First-principles data

DFT-r2SCAN gives the (100) surface of Na2HgSnSe4 in I-4 (13.5 Å film) an electron affinity of 4.12 eV.
DFT-PBEsol predicts that the (110) surface of Ca₄O₃F₂ in C2/m (12.6 Å film) has an electron affinity of 1.52 eV.
DFT-r2SCAN predicts that the (110) surface of CuBO2 in I-42d (6.1 Å film) has an electron affinity of 3.28 eV.
DFT-PBEsol gives the (110) surface of Ba₂PN₃ in Cmcm (10.9 Å film) an electron affinity of 1.54 eV.
r2SCAN+D3(BJ) gives the (010) surface of YAlN₂ in Pna2₁ (10.5 Å film) an electron affinity of 1.53 eV.
DFT-r2SCAN predicts that the (001) surface of GaAl4N5 in Immm (21.7 Å film) has an electron affinity of 3.13 eV.
N12 gives the (001) surface of HfFeGe in P4/nmm (6.2 Å film) an electron affinity of 2.92 eV.
DFT-HSE06 gives a 2D sheet of PbSnS₂ in P2₁/c (3 layers) an electron affinity of 2.93 eV.
SCAN+rVV10 gives the (010) surface of PbSn₂Te₃ in Immm (12.7 Å film) an electron affinity of 3.63 eV.
DFT-HSE06 gives the (100) surface of Ag₂Ga₂SSe₃ in C2 (16.3 Å film) an electron affinity of 4.68 eV.
DFT-HSE06 predicts that the (100) surface of Rb₃AuSn₄ in Pmmn (14.1 Å film) has an electron affinity of 2.41 eV.
DFT-PBEsol gives the (0001) surface of 1T-Li₂NiO₂ (14.8 Å film) an electron affinity of 1.24 eV.
r2SCAN+D3(BJ)-ATM predicts that the (112̄0) surface of NaBC in P6₃/mmc (7.0 Å film) has an electron affinity of 1.78 eV.
HISS+SOC gives the (100) surface of HfTi2SiO8 in Cmm2 (9.6 Å film) an electron affinity of 5.58 eV.
DFT-HSE06 predicts that the (100) surface of Al₅P₂AsSb₂ in Imm2 (8.2 Å film) has an electron affinity of 4.01 eV.
HSE03+SOC predicts that the (101̄0) surface of Zn₃S₂Te in P6₃mc (3.4 Å film) has an electron affinity of 3.39 eV.
WC gives the (110) surface of HgZnSSe in P2221 (4.1 Å film) an electron affinity of 3.93 eV.
HSE12s predicts that the (010) surface of FeBi2SnO6 in P21/c (6.0 Å film) has an electron affinity of 2.87 eV.
DFT-HSE06 gives the (110) surface of BaSn₂Te₃ in Pmc2₁ (8.2 Å film) an electron affinity of 3.15 eV.
rev-vdW-DF2 predicts that a 2D sheet of WSSe in Pnnm (1 layer) has an electron affinity of 3.80 eV.
DFT (LDA) gives the (101̄0) surface of Zn₃SeTe₂ in P6₃mc (10.9 Å film) an electron affinity of 3.96 eV.
DFT (LDA) gives the (100) surface of InGa₂As₂Sb in I4̄m2 (8.4 Å film) an electron affinity of 4.15 eV.
DFT-HSE06 predicts that the (001) surface of CuCo₂As₂O₈ in P1̄ (6.2 Å film) has an electron affinity of 5.25 eV.
DFT-r2SCAN predicts that the (0001) surface of Li3As in P63/mmc (11.7 Å film) has an electron affinity of 1.57 eV.